Simulation summary

pristine Ru(0001), reaction Hf(MeCp)2Me(OMe) → C14H19HfO* + H* (by C-H scission; Hf(MeCp)2Me(OMe) = methoxo(methyl)bis(methylcyclopentadienyl)hafnium) at a full inhibitor layer of acetic acid (bound by AcOH → C2H3O2* + ½ H2; 7.6 per nm²), 1.57 nm² cell by optB88-vdW//r2SCAN+rVV10 (remark: not checked against measurements; from a constrained structure, not a true saddle; the inhibitors move aside, over an unknown barrier) => ΔE‡ relative to the separated reactants 3.76 eV, activation energy from the adsorbed state 4.56 eV, inhibitor-induced shift in transition-state energy (inhibited minus uninhibited surface, each at its best site) 5.34 eV
amorphous SiO₂ surface bearing 4.1 OH groups per nm², reaction O-H* + RuCp2 → O-Ru(C5H5)* + CpH (RuCp2 = bis(cyclopentadienyl)ruthenium) at a full inhibitor layer of acetic acid (bound by AcOH + OH* → C2H3O2* + H2O; 3.4 per nm²), less one molecule per cell,, 1.45 nm² cell by rev-vdW-DF2//r2SCAN+rVV10 (remark: not checked against measurements; one patch of a glass that a learned potential made; the slab has a lower form) => ΔE‡ relative to the separated reactants 1.64 eV, activation energy from the adsorbed state 2.19 eV, inhibitor-induced shift in transition-state energy (inhibited minus uninhibited surface, each at its best site) 1.00 eV, reaction energy before product desorption, relative to the separated reactants 0.66 eV, net reaction energy with reactants and products at infinite separation 1.88 eV
amorphous Al₂O₃ surface bearing 7.2 OH groups per nm², reaction [C5H7O2]* + Mo(PhEt)2 → [C5H7O2]Mo(PhEt)* + PhEt (Mo(PhEt)2 = bis(ethylbenzene)molybdenum) at a full inhibitor layer of acetylacetone (enol) (bound by Hacac + OH* → C5H7O2* + H2O; 3.6 per nm²), 1.11 nm² cell by HSE06-D3(BJ)//r2SCAN+rVV10 (remark: not checked against measurements; from a constrained structure, not a true saddle; one patch of a glass that a learned potential made; the slab has a lower form; the top may be a constrained point on the way into the layer; the true top may be higher) => ΔE‡ relative to the separated reactants 1.92 eV
amorphous Si₃N₄ film surface with NH₂ and NH site densities of 4.3 and 4.3 nm⁻², respectively, reaction N-H* + Ru(tmm)(CO)3 → N-Ru(CO)3(tmm·H)* (Ru(tmm)(CO)3 = tricarbonyl(trimethylenemethane)ruthenium) at a full inhibitor layer of benzoic acid (bound by PhCOOH + NH2* → C7H5O2* + NH3; 4.3 per nm²), less one molecule per cell,, 1.16 nm² cell by optB88-vdW//r2SCAN+rVV10 (remark: not checked against measurements; from a constrained structure, not a true saddle; its edge-sharing tetrahedra may be unusually reactive; one patch of a glass that a learned potential made; the slab has a lower form; the true top may be higher) => ΔE‡ relative to the separated reactants 2.04 eV, activation energy from the adsorbed state 2.79 eV, inhibitor-induced shift in transition-state energy (inhibited minus uninhibited surface, each at its best site) 1.91 eV
pristine W(110), reaction AlMe3 → C3H8Al* + H* (by C-H scission; AlMe3 = trimethylaluminium) at a full inhibitor layer of acetic acid (bound by AcOH → C2H3O2* + ½ H2; 7.4 per nm²), 1.48 nm² cell by optB88-vdW//r2SCAN+rVV10 (remark: not checked against measurements; the inhibitors move aside, over an unknown barrier) => ΔE‡ relative to the separated reactants 2.59 eV, activation energy from the adsorbed state 3.84 eV, inhibitor-induced shift in transition-state energy (inhibited minus uninhibited surface, each at its best site) 3.81 eV, reaction energy before product desorption, relative to the separated reactants 2.31 eV
amorphous HfO₂ surface bearing 6.7 OH groups per nm², reaction Hf(NMe2)4 → HfC8H24N4(H)* (in which the surface's O-H bond parts, with what it took from the surface in brackets; Hf(NMe2)4 = tetrakis(dimethylamido)hafnium) at a full inhibitor layer of pivalic acid (bound by tBuCOOH + OH* → C5H9O2* + H2O; 3.3 per nm²), 1.19 nm² cell by ωB97M-V//r2SCAN+rVV10 (remark: not checked against measurements; an unconfirmed saddle; one patch of a glass that a learned potential made) => ΔE‡ relative to the separated reactants 0.88 eV, activation energy from the adsorbed state 1.60 eV, inhibitor-induced shift in transition-state energy (inhibited minus uninhibited surface, each at its best site) 3.52 eV